Computed values

Task: estimate the scalar-relativistic LDA result for the Ca + Ti system (two neutral atoms in free space) (lowest electronic state found, relative to the separate atoms) (remark: not checked against measurements).
Answer: interaction energy (1.8 Å apart) 1.108 eV, interaction energy (2 Å apart) -0.320 eV, interaction energy (2.2 Å apart) -0.930 eV and interaction energy (2.4 Å apart) -1.176 eV

Q: What does scalar-relativistic LDA give for the Na + Tc system (two neutral atoms in free space) (lowest electronic state found, relative to the separate atoms) (remark: not checked against measurements)?
A: The interaction energy (0.2 Å apart) is 8850.2 eV, the interaction energy (0.25 Å apart) is 5457.7 eV, the interaction energy (0.3 Å apart) is 3549.7 eV, the interaction energy (0.35 Å apart) is 2430.8 eV, the interaction energy (0.4 Å apart) is 1739.0 eV and the interaction energy (0.45 Å apart) is 1276.9 eV.

Q: What does scalar-relativistic LDA give for an isolated pair of neutral Li and V atoms (lowest electronic state found, relative to the separate atoms) (remark: not checked against measurements)?
A: The interaction energy (0.7 Å apart) is 66.83 eV, the interaction energy (0.8 Å apart) is 41.28 eV, the interaction energy (0.9 Å apart) is 25.28 eV, the interaction energy (1 Å apart) is 15.53 eV, the interaction energy (1.1 Å apart) is 9.778 eV and the interaction energy (1.2 Å apart) is 6.463 eV.

Task: estimate the scalar-relativistic r2SCAN result for an isolated pair of neutral Br and Nb atoms (lowest electronic state found, relative to the separate atoms) (remark: not checked against measurements).
Answer: interaction energy (1.3 Å apart) 51.50 eV, interaction energy (1.4 Å apart) 32.84 eV, interaction energy (1.5 Å apart) 20.43 eV, interaction energy (1.6 Å apart) 12.11 eV, interaction energy (1.8 Å apart) 2.625 eV and interaction energy (2 Å apart) -1.770 eV

Task: estimate the scalar-relativistic r2SCAN result for the Cr + Ir system (two neutral atoms in free space) (lowest electronic state found, relative to the separate atoms) (remark: not checked against measurements; lacks spin-orbit coupling, which matters here).
Answer: interaction energy (1 Å apart) 135.5 eV, interaction energy (1.1 Å apart) 80.17 eV, interaction energy (1.2 Å apart) 46.34 eV, interaction energy (1.3 Å apart) 25.79 eV, interaction energy (1.4 Å apart) 13.49 eV and interaction energy (1.5 Å apart) 6.230 eV

Q: What does scalar-relativistic PBE0 give for the P + Sc system (two neutral atoms in free space) (lowest electronic state found, relative to the separate atoms) (remark: not checked against measurements)?
A: The interaction energy (0.15 Å apart) is 10954.1 eV, the interaction energy (0.2 Å apart) is 6276.4 eV, the interaction energy (0.25 Å apart) is 3987.3 eV, the interaction energy (0.3 Å apart) is 2742.3 eV, the interaction energy (0.35 Å apart) is 1883.7 eV and the interaction energy (0.4 Å apart) is 1325.6 eV.

Q: What does scalar-relativistic PBE0 give for an isolated pair of neutral Ga and Sn atoms (lowest electronic state found, relative to the separate atoms) (remark: not checked against measurements)?
A: The interaction energy (1.3 Å apart) is 43.28 eV, the interaction energy (1.4 Å apart) is 27.90 eV, the interaction energy (1.5 Å apart) is 17.95 eV, the interaction energy (1.6 Å apart) is 11.37 eV, the interaction energy (1.8 Å apart) is 4.009 eV and the interaction energy (2 Å apart) is 0.716 eV.

Q: What does scalar-relativistic LDA give for the Te + Xe system (two neutral atoms in free space) (lowest electronic state found, relative to the separate atoms) (remark: not checked against measurements)?
A: The interaction energy (2.4 Å apart) is 0.900 eV, the interaction energy (2.6 Å apart) is 0.215 eV, the interaction energy (2.8 Å apart) is 0.087 eV, the interaction energy (3 Å apart) is 0.081 eV, the interaction energy (3.25 Å apart) is -0.100 eV and the interaction energy (3.5 Å apart) is -0.139 eV.

Task: estimate the scalar-relativistic r2SCAN result for an isolated pair of neutral Ag and Ta atoms (lowest electronic state found, relative to the separate atoms) (remark: not checked against measurements; lacks spin-orbit coupling, which matters here).
Answer: interaction energy (1.1 Å apart) 151.2 eV, interaction energy (1.2 Å apart) 95.62 eV, interaction energy (1.3 Å apart) 60.70 eV, interaction energy (1.4 Å apart) 38.61 eV, interaction energy (1.5 Å apart) 24.50 eV and interaction energy (1.6 Å apart) 15.40 eV

Task: estimate the scalar-relativistic MP2 result for the Mn + Rb system (two neutral atoms in free space) (lowest electronic state found, relative to the separate atoms) (remark: not checked against measurements).
Answer: interaction energy (0.8 Å apart) 306.8 eV, interaction energy (0.9 Å apart) 184.5 eV, interaction energy (1 Å apart) 117.1 eV, interaction energy (1.1 Å apart) 74.76 eV, interaction energy (1.2 Å apart) 48.61 eV and interaction energy (1.3 Å apart) 31.82 eV

Q: What does scalar-relativistic PBE0 give for an isolated pair of neutral H and Ti atoms (lowest electronic state found, relative to the separate atoms) (remark: not checked against measurements)?
A: The interaction energy (0.05 Å apart) is 4496.2 eV, the interaction energy (0.07 Å apart) is 2868.6 eV, the interaction energy (0.1 Å apart) is 1711.5 eV, the interaction energy (0.125 Å apart) is 1213.0 eV, the interaction energy (0.15 Å apart) is 906.3 eV and the interaction energy (0.2 Å apart) is 560.2 eV.

Q: What does scalar-relativistic LDA give for the S + Ta system (two neutral atoms in free space) (lowest electronic state found, relative to the separate atoms) (remark: not checked against measurements)?
A: The interaction energy (0.25 Å apart) is 10774.4 eV, the interaction energy (0.3 Å apart) is 6848.8 eV, the interaction energy (0.35 Å apart) is 4573.9 eV, the interaction energy (0.4 Å apart) is 3168.9 eV, the interaction energy (0.45 Å apart) is 2238.8 eV and the interaction energy (0.5 Å apart) is 1602.9 eV.

Task: estimate the scalar-relativistic r2SCAN result for the O + Rh system (two neutral atoms in free space) (lowest electronic state found, relative to the separate atoms) (remark: not checked against measurements).
Answer: interaction energy (0.15 Å apart) 11751.6 eV, interaction energy (0.2 Å apart) 6862.6 eV, interaction energy (0.25 Å apart) 4275.5 eV, interaction energy (0.3 Å apart) 2783.3 eV, interaction energy (0.35 Å apart) 1892.7 eV and interaction energy (0.4 Å apart) 1339.7 eV

Task: estimate the scalar-relativistic r2SCAN result for the Au + Pb system (two neutral atoms in free space) (lowest electronic state found, relative to the separate atoms) (remark: not checked against measurements; lacks spin-orbit coupling, which matters here).
Answer: interaction energy (2 Å apart) 1.810 eV, interaction energy (2.2 Å apart) -1.418 eV and interaction energy (2.4 Å apart) -2.563 eV

Task: estimate the scalar-relativistic PBE0 result for the P + Kr system (two neutral atoms in free space) (lowest electronic state found, relative to the separate atoms) (remark: not checked against measurements).
Answer: interaction energy (0.2 Å apart) 10123.7 eV, interaction energy (0.25 Å apart) 6249.6 eV, interaction energy (0.3 Å apart) 4060.9 eV, interaction energy (0.35 Å apart) 2778.8 eV, interaction energy (0.4 Å apart) 1992.1 eV and interaction energy (0.45 Å apart) 1478.0 eV

Task: estimate the scalar-relativistic r2SCAN result for the Zr + Ru system (two neutral atoms in free space) (lowest electronic state found, relative to the separate atoms) (remark: not checked against measurements; r2SCAN's free Zr atom has a configuration that isn't the lowest in CCSD(T)).
Answer: interaction energy (1 Å apart) 178.0 eV, interaction energy (1.1 Å apart) 104.5 eV, interaction energy (1.2 Å apart) 60.34 eV, interaction energy (1.3 Å apart) 33.34 eV, interaction energy (1.4 Å apart) 16.70 eV and interaction energy (1.5 Å apart) 6.558 eV